hybrid DFT (HSE06) run on triclinic Gd₁₀C₄Cl₁₇ (P-1, No. 2) finished: calculated E_g = 1.40 eV
DFT (r2SCAN) run on monoclinic Na₄Tl₃AgO₈ (C2/m, No. 12) finished: electron DOS mass m_de = 3.4 mₑ, conduction band effective density of states N_c at 300 K = 1.6e+20 cm⁻³, E_CB2 − E_CB1 = 1.77 eV, m_h* = 2.4 mₑ, m_dh* = 10 mₑ, VB effective density of states at 300 K = 7.9e+20 cm⁻³
DFT (r2SCAN) run on HfZr2Ir2PdAl3 (Amm2) finished: number of 5d electrons per hafnium atom in filled states = 3.0, DOS-weighted average of E − E_F over occupied Hf 5d states = -2.92 eV, number of 4d electrons per zirconium atom in filled states = 3.0, DOS-weighted average of E − E_F over occupied Zr 4d states = -2.74 eV, number of 5d electrons per iridium atom in filled states = 8.0, DOS-weighted average of E − E_F over occupied Ir 5d states = -3.29 eV
DFT (r2SCAN) run on monoclinic La₆CoAg₂N (P2₁/c, No. 14) finished: principal EFG component V_zz at the N site = 0.89 ×10²¹ V/m², nitrogen electric field gradient (EFG) asymmetry parameter = 0.37, magnitude of the N quadrupole coupling constant = 0.438 MHz, position of the highest-frequency peak in the nitrogen NQR spectrum = 0.368 MHz
r2SCAN+U run on tetragonal SrCuMg₃₀O₃₂ (P4/mmm, No. 123) finished: magnitude of the Cu quadrupole coupling constant = 130 MHz, position of the highest-frequency peak in the copper NQR spectrum = 65.2 MHz
r2SCAN+U+rVV10 run on cubic K₂CaVCl₆ (Fm-3m, No. 225) finished: E_hull = 47 meV atom⁻¹, crystallographic density D_x = 2.37 g/cm³
DFT (r2SCAN) run on Sc2PdGa8 (P4/mmm) finished: real part of the dielectric function at 633 nm = -3.1, dielectric loss factor ε″ at 633 nm wavelength = 32
r2SCAN+rVV10 shifted to the HSE06 gap run on orthorhombic Ba₄Tb₂Cd₃S₁₀ (Cmc2₁, No. 36) finished: refractive index in the long-wavelength limit = 2.33, clamped-ion dielectric permittivity ε(∞) = 5.41, n(589 nm) = 2.45, double refraction at long wavelengths = 0.031, double refraction for 589 nm light = 0.041, Abbe coefficient = 14
hybrid DFT (HSE06) run on tetragonal KLi₂PSe₄ (I-42m, No. 121) finished: calculated minimum direct energy gap = 2.31 eV, calculated band gap with SOC = 2.26 eV
r2SCAN+U+rVV10 run on monoclinic RbIn₂CrBr₆ (P2₁/c, No. 14) finished: net magnetic moment μ = 0.30 μB/atom
DFT (r2SCAN) run on orthorhombic Ti₂NbIn (Cmcm, No. 63) finished: mean interband ε″ (800–2500 nm) = 43
DFT (r2SCAN) run on tetragonal Ti₄MoPd (P4/mmm, No. 123) finished: heat of formation = -0.23 eV per atom